Computed values

formula & space group & case & method & remark & result \\
\hline
amorphous ZrO2 on amorphous Al2O3 & - & O atom (bonded to 3 Al at 1.72 to 1.82 Å; 2.3 Å from the defect's centre; 2.6 Å into the amorphous Al2O3 from the interface) at an O vacancy (charge 0; 4.2 Å into the amorphous Al2O3 from the interface) in a stack & HSE06 & one small model of the interface & q_O (IAO, ground state) -0.91 e \\
platinum dialuminide & Fm-3m, #225 & aluminum atoms randomly occupying platinum lattice sites, 5.8 per 100 lattice sites, or 17% of the Pt sites & PBEsol & - & root-mean-square displacement of atoms from their ideal lattice positions 0.07 Å; largest principal lattice strain in any cell vs. the perfect crystal at the same volume (±2 points) 0.4 % \\
reaction Ni(tmeda)Cl* + Al(C2H5)3Cl* → Ni(tmeda)(C2H5)Cl* + Al(C2H5)2Cl* on Al-terminated NiAl(100) & - & tmeda: tetramethylethylenediamine & harmonic transition-state theory on r2SCAN+rVV10//rev-vdW-DF2 & the same calculation in rev-vdW-DF2 missed its lab check on barriers; a bond is so stretched that an adsorbate may be little more than its pieces; a pose with a barely broken bond is lower; close to its periodic image, so may depend on the cell's size; a much lower path may exist; only an estimate, as no saddle converged; further bonds break past the saddle & log10 of the reverse rate constant in s⁻¹ at 300 °C, per site at unit coverages 1.9 \\
otherwise clean Ge(001)-(2×1) surface & - & reaction CH2* → CH* + H* (decomposition of an adsorbed fragment; the group's H moves to a surface Ge atom that is bonded to its site) bridging neighbouring atoms of two dimers in one row (Ge and Ge), 2.56 nm² cell & r2SCAN+rVV10 & other bonds change too; the surface rearranged as it relaxed & ΔZPE of reaction -0.12 eV \\
rutile tin dioxide & P4₂/mnm, #136 & Al_{Sn}–Al_{Sn} center, in its lowest form at each charge & HSEsol & not checked against measurements & ε(0/-1) − Ev 0.54 eV; pressure dependence of the (0/-1) level above EV, d(ET − EV)/dP -5 meV/GPa; pressure coefficient of the (0/-1) transition level relative to the conduction band, as depth below the CBM 58 meV/GPa \\
clean rutile-TiO₂(110) slab & - & Ti atom (in Cl3Ti; bonded to 3 Cl, and to 3 O of the surface) of the adsorbed product of the step TiCl4 → TiCl3* + Cl*, coverage 0.87 per nm² & r2SCAN ΔSCF on r2SCAN+rVV10 geometries & not checked against measurements; the product may have lower forms; less sure for a transition metal in a compound & Ti 2p3/2 chemical shift referenced to the titanium atom bonded to 4 Cl in the free TiCl₄ molecule -1.39 eV; Ti 2p3/2 CLS in the initial-state approximation, relative to Ti bonded to 4 Cl in an isolated TiCl₄ molecule 0.22 eV; electronic relaxation part of the titanium 2p3/2 XPS shift, referenced to Ti attached to 4 Cl in TiCl₄ vapour -1.61 eV \\
amorphous indium gallium zinc oxide with an atomic ratio of In:Ga:Zn = 1:2:1 & - & O atom (bonded to 2 In and 1 Ga; 3.11 Å from the defect) at an O vacancy with one H 3.3 Å away (charge -1; as H on metal; the missing O was bonded to 2 Ga and 1 Zn; the metals nearest to the vacant site are In at 1.5 Å, Ga at 1.8 Å, Zn at 2.1 Å, In at 3.2 Å and Ga at 3.3 Å) & r2SCAN & such values missed their lab check; a learned potential made the glass; metals trap two of the electrons, and in HSE06 such forms are almost never as stable as charge +1 & nuclear quadrupole coupling constant C_Q of ¹⁷O 4.73 MHz; EFG asymmetry parameter η 0.35 \\
m-hafnium oxide & - & Ba_{Hf}–Ti_{Hf} center, charge -3, spin 1/2, about C1 symmetry, nucleus: Hf with 7 O at 2.01 to 2.26 Å, 3.84 Å from the atom with the most spin & DD-PBE0 on HSE06 geometries & - & Voronoi atomic spin population ρ 0.005 electrons \\